Calculated properties

Q: What does r²SCAN+rVV10 give for In4AsP3 in Amm2, #38?
A: The ΔE_f is -0.35 eV/atom.

Q: What does r²SCAN give for Cs2TaNbN4 in I-4, #82?
A: The ΔE_f is -1.07 eV/atom.